{"formula": "clean TiSi2(001) with the C54 structure", "case": "reaction [CH3O]* + Ru(tmm)(CO)3 → [CH3O]Ru(tmm)(CO)2* + CO (Ru(tmm)(CO)3 = tricarbonyl(trimethylenemethane)ruthenium) at a full inhibitor layer of trimethoxy(propyl)silane (bound by Si(nPr)(OMe)3 → SiC5H13O2* + CH3O*; 1.3 per nm²), surface cell area 1.57 nm²", "xc": "optB88-vdW//r2SCAN+rVV10", "remark": "not checked against measurements; other bonds change too; the by-product is still bonded; the slab has a lower form", "reaction energy from separated reactants to an intermediate with the byproduct still bound [eV]": 0.14}
{"formula": "surface reaction W(C2H5)F_ads → W(C2H5)_ads + F_ads on single-crystal W(110)", "xc": "RPBE//rev-vdW-DF2", "remark": "this method puts whole depositions too far uphill", "reaction energy E_rxn, non-interacting separate adsorbates [eV]": 1.02}
{"formula": "the reaction cyclo[CCHCHCHCH]* → cyclo[CCCHCHCH]* + H* on Si-terminated CoSi2(111)", "xc": "optB88-vdW//rev-vdW-DF2", "remark": "not checked against measurements", "reaction energy E_rxn, non-interacting separate adsorbates [eV]": 0.13}
{"formula": "surface reaction Al(CH3CH(CH2)CH3)2(ads) + Ta(CH3)3Cl2(ads) → Al(CH3CH(CH2)CH3)2Cl(ads) + Ta(CH3)3Cl(ads) on Al-terminated Al3Ta(110)", "xc": "r2SCAN+rVV10//rev-vdW-DF2", "remark": "this method puts whole depositions too far uphill; an adsorbed state has a lower form, perhaps behind a barrier; a pose with a barely broken bond is lower", "reaction energy E_rxn, non-interacting separate adsorbates [eV]": -2.30}
{"formula": "splitting of Mo(CO)3* into Mo(CO)2* and CO* on the tetragonal MoSi2(112) surface with silicon as the outermost layer", "xc": "rev-vdW-DF2", "remark": "this method puts whole depositions too far uphill", "reaction energy E_rxn, non-interacting separate adsorbates [eV]": 0.52}
{"formula": "clean (100) surface of copper", "case": "reaction Hf(NEtMe)4 → C12H31HfN4* + H* (by C-H scission; Hf(NEtMe)4 = tetrakis(ethylmethylamido)hafnium), surface cell area 1.01 nm²", "xc": "rev-vdW-DF2//r2SCAN+rVV10", "remark": "not checked against measurements", "ΔE, separated reactants → adsorbed products, annealed surface [eV]": -1.19}
{"formula": "surface reaction CHNH_ads → CNH_ads + H_ads on single-crystal Mo(321)", "xc": "rev-vdW-DF2", "remark": "not checked against measurements", "reaction energy E_rxn, non-interacting separate adsorbates [eV]": -0.41}
{"formula": "H-covered Ru(0001) (1 ML, fcc sites)", "case": "reaction Ru(EtCp)2 → C14H17Ru* + H* (by C-H scission; Ru(EtCp)2 = bis(ethylcyclopentadienyl)ruthenium), surface cell area 1.01 nm²", "xc": "RPBE//r2SCAN+rVV10", "remark": "not checked against measurements", "ΔE_rxn (separated reactants → adsorbed products) [eV]": 2.44}